| crystal | theory | E_a relative to separately adsorbed reactants [eV] |
|---|---|---|
| step in which adsorbed CH3NCCH and adsorbed O react to give adsorbed CH2NCCH and adsorbed OH on Ru(10-11) | RPBE//rev-vdW-DF2 | 1.72 |